| crystal | case | theory | remark | log10 of the site-normalised net rate (s⁻¹) at 150 °C, parallel reactions not considered | log10 of the site-normalised net rate (s⁻¹) at 250 °C, parallel reactions not considered | log10 of the site-normalised net rate (s⁻¹) at 350 °C, parallel reactions not considered |
|---|---|---|---|---|---|---|
| amorphous SiO2 with 4.1×10¹⁴ OH/cm² | reaction O-H* + HfCp(NMe2)3 → O-Hf(C5H5)(NMe2)2* + HNMe2 (HfCp(NMe2)3 = (cyclopentadienyl)tris(dimethylamido)hafnium) at a full inhibitor layer of butanoic acid (bound by nPrCOOH + OH* → C4H7O2* + H2O; 3.4 per nm²), less one molecule per cell,, 1.45 nm² cell, gas at 10 Pa | transition-state theory on HSE06-D3(BJ)//r2SCAN+rVV10 | not checked against measurements; from a constrained structure, not a true saddle; one patch of a glass that a learned potential made; the separated products may be too high; the slab has a lower form; with estimated vibrations | 4.1 | 4.1 | 4.0 |